First-principles data

alpha-gallium sesquioxide (#167), Mn replacing Ga (MnGa), net charge: +1, number of unpaired electrons: 3 | hybrid DFT (HSE06) | smallest eigenvalue of the on-site force-constant matrix of Mn: 28.1 eV/Å² | intermediate principal value of the onsite force-constant tensor Φii of the manganese atom: 30.0 eV/Å² | largest eigenvalue of the on-site force-constant matrix of Mn: 30.0 eV/Å²